crystal, symmetry, case, method, N(E) within ~0.2 eV of E_F [states/eV per atom]
As1 Ga2 In1 Sb2, "P3m1, No. 156", "-4.5% (10-10) biaxial strain, out-of-plane dimension fixed", PBEsol+D3, 0.056
intermetallic TiNbCuAl3, "R3m, No. 160", -, r²SCAN, 0.549